Simulation summary

crystal & space group & case & theory & remark & result \\
\hline
GaAl$_2$Sb$_3$ & P3m1, #156 & - & PBEsol+D3(BJ) & - & volume 28 Å^3/atom \\
SrCr$_2$P$_2$O$_{10}$ & Fddd, #70 & - & PBE+U & - & volume 12 Å^3/atom \\
La$_2$NiHfO$_6$ & P4/mmm, #123 & - & MACE-MPA-0 (machine-learned potential) & without LO-TO splitting & highest optical phonon frequency at Γ 692 cm-1 \\
Pt$_4$HfSi$_3$ & Pm, #6 & - & PBE & - & electronic DOS in a window of about ±0.2 eV centered on the Fermi energy 0.357 states/eV per atom \\
ordered PbSe$_{0.125}$Te$_{0.875}$ & C2/m, #12 & +0.8% uniaxial strain along [010] & PBE & - & energy relative to the unstrained structure 0.307 meV atom⁻¹; uniaxial tensile stress (negative in compression) 0.363 GPa \\
Mg$_2$SiSe$_6$S & - & isolated sheet, +1.5% biaxial strain in its plane & HSE06 & doubtful: the cells may differ in a second way, such as a distortion that only some of them made, so their differences needn't come from the stated change & ionization potential (IP) 6.7 eV \\
Sb2Se5 & P21/c & - & PBEsol & - & density 5.285 g/cm3; ⟨d$_{NN}$⟩ 2.477 Å; a-axis lattice constant 13.15 Å; unit-cell parameter b 5.191 Å; unit-cell parameter c 11.87 Å; ∠(a, c) of the conventional cell 97.79 ° \\
ordered Sn$_{0.5}$Si$_3$Ge$_{1.5}$C$_2$ & R3m, #160 & - & PBE & - & electronic DOS in a window of about ±0.4 eV centered on the Fermi energy 0.256 states/eV per atom \\
L12 NiAu$_3$ & Pm$\bar{3}$m, #221 & -1.5% uniaxial strain along [110] & EAM (force field) & - & energy relative to the unstrained structure 1.346 meV atom⁻¹; uniaxial tensile stress (negative in compression) -1.895 GPa \\
TiNbRh$_4$Al$_2$ & Pmm2, #25 & - & PBEsol & - & electronic DOS in a window of about ±0.2 eV centered on the Fermi energy 0.717 states/eV per atom \\
Ta$_3$AlC$_2$ MAX phase & - & +2.4% biaxial strain in the (10-10) plane & PW91 & - & electronic DOS in a window of about ±0.4 eV centered on the Fermi energy 0.224 states/eV per atom \\
GeSb2Te4 & I-4m2 & - & PET-MAD-S 1.6 (machine-learned potential) & - & volume 32 Å^3/atom \\
CuAu-ordered GaInSb2 & P-4m2 & at 4 GPa & BLYP & - & volume 32 Å^3/atom \\
ZrMoCN & P3m1, #156 & +3% uniaxial strain along [0001] & PBEsol & - & volume 11 Å^3/atom \\
Cd$_3$Zn$_3$S$_4$Se$_2$ & P3m1, #156 & - & Stillinger-Weber (force field) & - & lowest zone-center optical phonon frequency (negative if imaginary) 40.14 cm-1 \\
NaBaHfBiO$_6$ & I$\bar{4}$m2, #119 & - & r2SCAN & - & a-axis lattice constant 5.858 Å; unit-cell parameter c 8.284 Å; density 7.520 g/cm3; ⟨d$_{NN}$⟩ 2.233 Å \\